Crystal, Space group, Case, Method, Remark, Result
hafnium monocarbide, Fm-3m, interstitial Sn diffusion, PBEsol on r2SCAN geometries, not checked against measurements, Em (3D) 3.98 eV; highest saddle-point energy along the Sn diffusion path relative to bulk Sn 13.59 eV; true interstitial energy above the ground-state configuration on a host lattice site 2.45 eV; interstitial migration energy Em along a path that never takes a substitutional site 1.53 eV
Nb4N3, I4/mmm, "vacancy-assisted Mg migration, substitutional on the Nb site, paired with V_Nb", optB86b-vdW on r2SCAN geometries, not checked against measurements; activation energies built on it missed their lab check, "Em in the (001) plane 3.42 eV; upper bound on the 3D migration barrier 4.47 eV; maximum saddle-point energy of the dopant-moving jumps, with the lowest dopant–vacancy pair as zero 2.45 eV"
Mo2C, Pbcn, "Au migration by the interstitial mechanism, axes a < c < b", r2SCAN, not checked against measurements, "activation energy for migration in the [001] direction 0.92 eV; in-plane (010) migration barrier, upper bound 2.28 eV; upper bound on the 3D migration barrier 2.54 eV; highest saddle-point energy along the Au diffusion path relative to bulk Au 7.58 eV"
RhSi, Pnma, "La migration by the vacancy mechanism, on Si's site, paired with a vacancy of Si, axes b < a < c", optB86b-vdW on r2SCAN geometries, not checked against measurements; activation energies built on it missed their lab check, "activation energy for migration in the [010] direction 2.17 eV; upper bound on the 3D migration barrier 2.84 eV; maximum saddle-point energy of the dopant-moving jumps, with the lowest dopant–vacancy pair as zero 2.17 eV"
purple gold, Fm-3m, "vacancy-assisted Ge migration, substitutional on the Al site, paired with V_Al", RPBE on r2SCAN geometries, not checked against measurements; activation energies built on it missed their lab check, "Em (3D) 0.89 eV; maximum saddle-point energy of the dopant-moving jumps, with the lowest dopant–vacancy pair as zero 0.86 eV"
RuSi, Pm-3m, Ag migration by the interstitial mechanism, PBEsol on r2SCAN geometries, not checked against measurements; sensitive to the numerical settings, Em (3D) 1.43 eV; highest saddle-point energy along the Ag diffusion path relative to bulk Ag 9.61 eV
tungsten silicide, I4/mmm, Si self-interstitial, PBEsol, the same calculation in r2SCAN missed its lab check on diffusion in compounds, Em in the basal plane 0.40 eV; migration energy along the c axis 2.30 eV
diffusion of the pair of substitutional Ti and a vacancy on Rh sites in bulk CsCl-type RhAl, -, -, RPBE, not checked against measurements; not relaxed in its magnetic state, energy barrier for migration 3.41 eV
rhombohedral perovskite lanthanum aluminum oxide, -, "interstitial Ar diffusion, path: the lowest for long-range travel, charge 0", PBEsol, not checked against measurements, diffusion energy barrier 0.98 eV
Re, P63/mmc, "Ge migration by the vacancy mechanism, on Re's site, paired with a vacancy of Re", RPBE on r2SCAN geometries, not checked against measurements, "Em (3D) 1.67 eV; maximum saddle-point energy of the dopant-moving jumps, with the lowest dopant–vacancy pair as zero 0.74 eV; vacancy–solute binding energy, positive for attraction 0.38 eV"
titanium monosilicide, Pnma, "vacancy-assisted Re migration, on the Ti site, paired with a V_Ti, axes b < c < a", RPBE on r2SCAN geometries, not checked against measurements; activation energies built on it missed their lab check, "activation energy for migration in the [010] direction 3.26 eV; upper bound on the 3D migration barrier 3.48 eV; maximum saddle-point energy of the dopant-moving jumps, with the lowest dopant–vacancy pair as zero 3.26 eV"
Ti3SiC2, P63/mmc, "Pt migration by the vacancy mechanism, on Si's site, paired with a vacancy of Si", r2SCAN, not checked against measurements; activation energies built on it missed their lab check, "Em in the (001) plane 0.62 eV; maximum saddle-point energy of the dopant-moving jumps, with the lowest dopant–vacancy pair as zero 0.20 eV"
titanium mononitride, Fm-3m, "vacancy-assisted Ni migration, substitutional on the Ti site, paired with V_Ti", r2SCAN, not checked against measurements; activation energies built on it missed their lab check, "Em (3D) 2.88 eV; maximum saddle-point energy of the dopant-moving jumps, with the lowest dopant–vacancy pair as zero 0.61 eV"
diffusion of the pair of substitutional As and a vacancy on Si sites along the (011) twin boundary in C54 TiSi2, -, "a shortest, c longest", RPBE, not checked against measurements, "migration barrier Em, [100] direction 1.31 eV; migration barrier Em, [01-1] direction 1.22 eV; lowest activation energy for migration along the boundary minus that in the bulk 0.52 eV; migration barrier in the easiest direction minus the bulk's, plus the segregation energy -0.05 eV"
trimolybdenum silicide, Pm-3n, "vacancy-assisted Cu migration, substitutional on the Mo site, paired with V_Mo", PBEsol on r2SCAN geometries, not checked against measurements; an upper bound; activation energies built on it missed their lab check, "Em (3D) 2.29 eV; maximum saddle-point energy of the dopant-moving jumps, with the lowest dopant–vacancy pair as zero 0.97 eV"
diffusion of the N vacancy along the Σ7 (21-30) twin boundary in WC-type TaN, -, -, r2SCAN, not checked against measurements, "migration barrier Em, [0001] direction 3.33 eV; migration barrier Em, [4-510] direction 4.37 eV; lowest activation energy for migration along the boundary minus that in the bulk -0.98 eV; migration barrier in the easiest direction minus the bulk's, plus the segregation energy -3.94 eV"
vanadium mononitride, P-6m2, "vacancy-assisted Sn migration, substitutional on the N site, paired with V_N", RPBE on r2SCAN geometries, not checked against measurements; a structure wasn't relaxed in its final electronic state; an upper bound; activation energies built on it missed their lab check, "Em in the (001) plane 3.50 eV; upper bound on the 3D migration barrier 3.73 eV; maximum saddle-point energy of the dopant-moving jumps, with the lowest dopant–vacancy pair as zero 2.32 eV"
α-quartz GeO2, P3121, "Be migration by the interstitial mechanism, path: the lowest for long-range travel along one line, charge +2", HSE06, not checked against measurements, "diffusion energy barrier 0.48 eV; volume of migration, defined as +∂Em/∂p 1.8 Å^3; biaxial strain sensitivity of the activation energy for migration, (001) plane, tension positive -11 meV/%; minimum strain derivative of the migration barrier over orientations, uniaxial stress along [100] (tensile strain positive) -12 meV/%; maximum strain derivative of the migration barrier over orientations, uniaxial stress along [100] (tensile strain positive) 5 meV/%"
diffusion of the pair of substitutional Cl and a vacancy on Si sites along the Σ5 (310)[001] symmetric tilt grain boundary in fluorite NiSi2, -, -, PBEsol, not checked against measurements; a lower path may exist, "migration barrier Em, [001] direction 1.41 eV; migration barrier Em, [1-30] direction 2.01 eV; lowest activation energy for migration along the boundary minus that in the bulk -0.19 eV; migration barrier in the easiest direction minus the bulk's, plus the segregation energy -0.87 eV"
RuTi, Pm-3m, "Sn migration by the vacancy mechanism, on Ti's site, paired with a vacancy of Ti", RPBE on r2SCAN geometries, not checked against measurements; an upper bound; activation energies built on it missed their lab check, "Em (3D) 2.49 eV; maximum saddle-point energy of the dopant-moving jumps, with the lowest dopant–vacancy pair as zero 2.35 eV"
OsAl, Pm-3m, "vacancy-assisted W migration, starting from W_Os + V_Os, lowest-energy pair with W moved to the Al site", PBEsol on r2SCAN geometries, not checked against measurements; an upper bound; activation energies built on it missed their lab check, "Em (3D) 3.54 eV; maximum saddle-point energy of the dopant-moving jumps, with the lowest dopant–vacancy pair as zero 2.42 eV"
titanium, P63/mmc, "vacancy-assisted Sc migration, substitutional on the Ti site, paired with V_Ti", optB86b-vdW on r2SCAN geometries, not checked against measurements; a structure wasn't relaxed in its final electronic state, "Em (3D) 0.57 eV; maximum saddle-point energy of the dopant-moving jumps, with the lowest dopant–vacancy pair as zero 0.24 eV; vacancy–solute binding energy, positive for attraction 0.15 eV"
diffusion of the Si self-interstitial along the coincidence interface of B20 CoSi(001) with bcc Ta(110), -, "coincidence lattice with 6:15 surface cells, θ = 1°, ε(Ta) = 2.7%, -3.2%", PBEsol, the same calculation in r2SCAN missed its lab check; an idealized interface; not relaxed in its magnetic state; the interface was relaxed in a higher electronic state, "migration barrier Em, [100] direction 1.71 eV; migration barrier Em, [010] direction 1.71 eV"
zirconium monocarbide, Fm-3m, interstitial Ge diffusion, PBEsol on r2SCAN geometries, not checked against measurements, Em (3D) 3.30 eV; highest saddle-point energy along the Ge diffusion path relative to bulk Ge 8.55 eV; true interstitial energy above the ground-state configuration on a host lattice site 1.53 eV; interstitial migration energy Em along a path that never takes a substitutional site 1.77 eV